TlAsTe2 (space group P2/c) | HSE06 with spin-orbit coupling | minimum direct gap minus fundamental gap from HSE06 with spin-orbit coupling: 0.28 eV | SOC-induced band gap narrowing (HSE06): 0.16 eV